Simulation summary

IrAlF6 (R-3); r²SCAN; lowest ω_opt(Γ) (< 0 if imaginary) 168.8 1/cm
VMn2 (No. 139); LDA; lowest ω_opt(Γ) (< 0 if imaginary) 179.6 1/cm
Nb3Rh (Pm-3n), +1% biaxial strain in the (111) plane; HSE (remark: without LO-TO splitting); highest optical phonon frequency at Γ 323 1/cm
WP4 (No. 15); GGA-PBEsol; ρ 6.392 g/cm3; average nearest-neighbor distance 2.241 Å; lattice parameter along the a axis 5.304 Å; unit-cell edge length b 11.11 Å; c 5.802 Å; β angle of the conventional unit cell 110.8 degrees